At the r2SCAN+U+rVV10 level, MoOCl$_3$ (molybdenum oxytrichloride) (P2$_1$/c) shows a 1D u$_{rms}$(Mo) at 298 K of 0.137 angstrom, a 1D u$_{rms}$(O) at 298 K of 0.182 angstrom and a 1D u$_{rms}$(Cl) at 298 K of 0.162 angstrom.